According to DFT-PBEsol, a sheet of Hf2ZrSe6 (+3% biaxial strain in its plane) has an orientationally averaged effective hole mass (harmonic average) of 0.178 m0, an energy relative to the unstrained structure of 17.55 meV per atom and a mean in-plane 2D stress (positive = tensile) of 2.240 N/m. At the TASK level, In2GaYN4 (No. 6) shows an orientationally averaged effective hole mass (harmonic average) of 1.922 m0.